Calculated properties

MACE-MPA-0 (machine-learned potential) gives Sn2Mn2InLi [Imma, orthorhombic] a θD from elastic constants of 182.7 K.